First-principles data

* ordered W0.75Mo0.25Ta2 (Immm), under 16 GPa pressure: HSE06 lowest optical phonon at the zone centre (negative if imaginary) 110.5 cm⁻¹
* AuCu4InSn2 (Pmm2): r2SCAN energy of formation 0.06 eV/atom
* MgSe (P42/mnm), (100)-plane biaxial strain: +1.6%, cell clamped out of plane: PBEsol lowest optical phonon at the zone centre (negative if imaginary) 32.24 cm⁻¹, mean electronic relative permittivity 4.533, long-wavelength refractive index (mean over directions) 2.129; vs experiment: unstrained MgSe (phase not stated): refractive index = 2.44 (at 589 nm); unstrained MgSe (rock-salt, Fm-3m): electronic permittivity = 5.95
* Ta2VB4 (Immm): r2SCAN volume 9.8 Å³/atom
* NaTlCdS2 (C2/m): PBEsol hole mass (harmonic mean over directions) 0.455 m_e, shear modulus (Hill average) 13.23 GPa, Young's modulus (Hill average) 34.39 GPa, Poisson's ratio (Hill average) 0.300, longitudinal speed of sound in a polycrystal 2.943 km/s
* AuMgBi (R-3m): r2SCAN bulk modulus 62 GPa
* MgIr2In (Fm-3m): r2SCAN+rVV10 energy of formation -0.34 eV/atom
* BaZnGe (P63/mmc): PBEsol energy of formation -0.51 eV/atom